SG4 gives Ta replacing Sr in As2Cu2LaSr (space group #164) (1 in 4) an electronic DOS in a window of about ±0.4 eV centered on the Fermi energy of 0.514 states/eV per atom.
r2SCAN meta-GGA predicts that Zr replacing Nb in L12 NbRu3 (space group #221) (11.1% Zr) has an electronic DOS in a window of about ±0.4 eV centered on the Fermi energy of 1.080 states/eV per atom.
r2SCAN meta-GGA predicts that Ag2Au8GaIn (space group #12) has an electronic DOS in a window of about ±0.4 eV centered on the Fermi energy of 0.279 states/eV per atom and an excess enthalpy over a mechanical mixture of Cmmm Au4AgGa and Cmmm Au4AgIn of 1.794 meV atom⁻¹.
DFT (PBEsol) predicts that Co2Fe3Ni2 (space group #160) has an electronic DOS in a window of about ±0.4 eV centered on the Fermi energy of 1.333 states/eV per atom, a spin polarisation in the vicinity of the Fermi level of -31.54 % and a maximum spin magnetic moment on a single atom of 2.397 μB.
r2SCAN meta-GGA gives a neutral O vacancy (4-fold site) in Ba2O6YZr (space group #12) (30-atom cell) an electronic DOS in a window of about ±0.4 eV centered on the Fermi energy of 0.642 states/eV per atom.
HSE06 hybrid DFT predicts that a neutral Mg vacancy (site 2 of 2) in Mg3Ag12Al (space group P4/mmm) (32-atom cell) has an electronic DOS in a window of about ±0.4 eV centered on the Fermi energy of 0.250 states/eV per atom.
r2SCAN+SOC gives Ag4Sr9YZn2 (space group #8) (middle pair) an electronic DOS in a window of about ±0.4 eV centered on the Fermi energy of 0.828 states/eV per atom.
HISS gives neutral O at an interstitial site in AlPd2ScSr (space group #119) (25-atom cell) an electronic DOS in a window of about ±0.4 eV centered on the Fermi energy of 0.465 states/eV per atom.